compound	space group	system	functional	remark	calculated lowest direct bandgap [eV]
tetragonal Ga3AsSb2	#119	+2.4% uniaxial strain along [001], other dimensions held	PBEsol0	-	1.109
zinc blende Si0.5Ge0.5	-	-	DFT (PBE)	-	1.367
monoclinic ordered Ge0.25Si0.75O2	#5	+4.5% biaxial strain in the (001) plane	PBE+D3(BJ)	-	4.260
monoclinic Hf3Zr3N4O6	#8	+2.25% shear strain between [001] and [100]	TPSS	-	3.044
rhombohedral Al2NP	#160	+1.6% uniaxial strain along [1-100]	HSE06 hybrid DFT	-	0.224
monoclinic ordered GeS0.5Te0.5	#8	-	GW (G0W0 from PBEsol)	-	0.559
cubic CdV2O6	#225	at 15 GPa	DFT-LDA	doubtful: the gap is so narrow that the bands may be crossed or inverted	0.031
GaSbSe2Te	-	sheet, +3% biaxial strain in its plane	LDA+SOC	doubtful: the gap is so narrow that the bands may be crossed or inverted	0.332
tetragonal Ga2AlPAs2	#119	+2% biaxial strain in the (001) plane	DFT (PBEsol)	-	0.734
Rb2Pt3S4	Fmmm	-	DFT (PBEsol)	-	1.434
monoclinic LuNbP2I2	#6	+3% biaxial strain in the (100) plane	HSE06@PBE	-	1.909
AgSbTi2O6	R3	-	HSE06 hybrid DFT	-	3.893
trigonal ordered WSe0.5Te1.5	#164	-	DFT (PBE)	-	0.621
rhombohedral AlB2N3	#155	at 0.5 GPa	HSE06 hybrid DFT	-	3.470
orthorhombic In2Ga3P4As	#44	-	DFT (PBE)	-	0.642
rhombohedral YVN2Br2	#160	at 0.5 GPa	PBE+D3(BJ)	-	1.215